Computed values

HSE06 predicts that tetragonal ordered Ba<sub>0.8</sub>Ca<sub>0.2</sub>S (I4/mmm) has a computed band gap of 3.05 eV.
HSE06 gives trigonal Zn<sub>2</sub>CdS<sub>3</sub> (P3m1) (at 1.5 gigapascals) a computed band gap of 2.63 eV.
PET-OMAD-S+D3(BJ) (machine-learned potential) predicts that monoclinic ordered Sn<sub>0.5</sub>Ge<sub>0.5</sub>Se<sub>2</sub> (C2/m) ((100) biaxial strain, ε = +1.5%) (remark: doubtful: it relaxed to a cell whose proportions differ from the given one's by over 8%) has a strain energy per atom of 1.711 meV per atom and a ⟨σ<sub>∥</sub>⟩ (tension positive) of 0.882 GPa.
PBEsol predicts that Ag4TiTe4 (I-42m) (remark: doubtful) has a static dielectric constant κ of 12.2.
SevenNet-0 (machine-learned potential) predicts that Bi4Al3GaO12 (bismuth aluminum gallium oxide) (P-1) has a bulk modulus K of 158 GPa.
r2SCAN gives BaCu3B2 (P6/mmm) a mass per unit volume of 7.207 g/cc, an average nearest-neighbor distance of 2.305 angstrom, an a of 5.659 angstrom, a cell parameter along the c axis of 2.904 angstrom and an average distance from the Cu site to its 4 nearest neighbors of 2.186 angstrom.
PBEsol predicts that monoclinic Cu<sub>3</sub>Ag<sub>2</sub>Pt (P2/m) has a volume per atom of 13.7 Å³/atom.
WC predicts that cubic AgPtW<sub>6</sub> (Pm-3) has a N(E) within ~0.2 eV of E<sub>F</sub> of 0.921 states/eV per atom.